DFT results

orthorhombic GeSe, interstitial lithium (Liᵢ) by HSE06 (remark: this charge state isn't settled) => minimum Li–Se interatomic distance in charge state -1 2.42 Å
MgZn7Se8 [F-43m], Li on Zn's site, an ordered alloy, on the 4b site with 4 Se neighbours at a mean 2.47 Å by DD-RSH-CAM => minimum Li–Se interatomic distance in charge state +1 2.35 Å, displacement of Li from the lattice site in charge state +1 0.51 Å, minimum Li–Se interatomic distance in charge state -1 2.46 Å, displacement of Li from the lattice site in charge state -1 0.02 Å